Calculated properties

compound  system  functional  remark  result
Si(111), with one H on each top Si atom  etch step Br2(g) → Br (on a further H) + Br (on a further Si), with the surface's Si-Si and Si-H parted, which frees HBr, with the surface's Si-H formed (the first reaction of Br2 near the Si-Si back bond of (*Si)2SiBr2; once the site has reacted with 1 HBr), 1.15 nm² cell  transition-state theory on RPBE//r2SCAN+rVV10  r2SCAN+rVV10 missed its lab check on barriers; another bond may react more easily  log10 of the rate of crossing the barrier in s⁻¹ (from the gas at 1 Torr, per free site, 25 °C) -14.7; log10 of the rate of crossing the barrier in s⁻¹ (from the gas at 1 Torr, per free site, 250 °C) -7.6; log10 of the rate of crossing the barrier in s⁻¹ (from the gas at 1 Torr, per free site, 600 °C) -3.7
OH-terminated SiO₂(101) (α-cristobalite, single silanols, 4.9 OH nm⁻²)  etch step (*O)SiF2(CH3) + HCl(g) → *OH + SiClF2(CH3)(g) (HCl breaking the last Si-O back bond), 1.63 nm² cell  transition-state theory on HSE06-D3(BJ)//r2SCAN+rVV10 with a CCSD(T) cluster correction  r2SCAN+rVV10 missed its lab check on barriers  log10 of the rate of crossing the barrier in s⁻¹ (from the gas at 1 Torr, per free site, 25 °C) -18.2; log10 of the rate of crossing the barrier in s⁻¹ (from the gas at 1 Torr, per free site, 250 °C) -9.6; log10 of the rate of crossing the barrier in s⁻¹ (from the gas at 1 Torr, per free site, 600 °C) -5.0; log10 of the rate constant of crossing the barrier in s⁻¹ (from the adsorbed state, 25 °C) -13.4; log10 of the rate constant of crossing the barrier in s⁻¹ (from the adsorbed state, 250 °C) -2.7; log10 of the rate constant of crossing the barrier in s⁻¹ (from the adsorbed state, 600 °C) 3.0
(100) germanium with a 2×1 dimer reconstruction and every dimer atom singly H-terminated  etch step (*Ge)2(*GeH)GeCl + HCl(g) → (*Ge)(*GeH)GeCl2 + *GeH (HCl breaking the Ge-Ge back bond), 1.28 nm² cell  transition-state theory on rev-vdW-DF2//r2SCAN+rVV10  r2SCAN+rVV10 missed its lab check on barriers  log10 of the rate of crossing the barrier in s⁻¹ (from the gas at 1 Torr, per free site, 25 °C) -15.4; log10 of the rate of crossing the barrier in s⁻¹ (from the gas at 1 Torr, per free site, 250 °C) -7.6; log10 of the rate of crossing the barrier in s⁻¹ (from the gas at 1 Torr, per free site, 600 °C) -3.3; log10 of the rate constant of crossing the barrier in s⁻¹ (from the adsorbed state, 25 °C) -10.6; log10 of the rate constant of crossing the barrier in s⁻¹ (from the adsorbed state, 250 °C) -0.8; log10 of the rate constant of crossing the barrier in s⁻¹ (from the adsorbed state, 600 °C) 4.5
(0001) face of beta-Si₃N₄ bearing 6.0 fluorine atoms and 6.0 NH groups per square nanometer  etch step (*N)SiF3 + H2O(g) → *NH + SiF3(OH)(g) (H2O breaking the last Si-N back bond; once the site has reacted with 2 HF), 1.50 nm² cell  transition-state theory on rev-vdW-DF2//r2SCAN+rVV10  r2SCAN+rVV10 missed its lab check on barriers  log10 of the rate of crossing the barrier in s⁻¹ (from the gas at 1 Torr, per free site, 25 °C) -13.3; log10 of the rate of crossing the barrier in s⁻¹ (from the gas at 1 Torr, per free site, 250 °C) -6.9; log10 of the rate of crossing the barrier in s⁻¹ (from the gas at 1 Torr, per free site, 600 °C) -3.3; log10 of the rate constant of crossing the barrier in s⁻¹ (from the adsorbed state, 25 °C) -10.4; log10 of the rate constant of crossing the barrier in s⁻¹ (from the adsorbed state, 250 °C) -1.3; log10 of the rate constant of crossing the barrier in s⁻¹ (from the adsorbed state, 600 °C) 3.5